First-principles data

## H-covered 4H-SiC(000-1) with bilayer steps, apart from the reacting sites, reaction SiCl3CH3(g) → SiCl2CH3* + Cl* (dissociative adsorption; SiCl2CH3 goes to the C atom and Cl to the Si atom) at an atom of a step's edge and a top atom bonded to it (bare Si and bare C), 2.62 nm² cell
r2SCAN+rVV10 results
Si-C distance at the transition state (a bond that the reaction forms): 3.01 Å
Cl-Si distance at the transition state (a bond that the reaction forms): 2.53 Å
Si-Cl distance at the transition state (a bond that the reaction breaks): 2.15 Å
lower bound on the transition state's imaginary frequency: 77 cm-1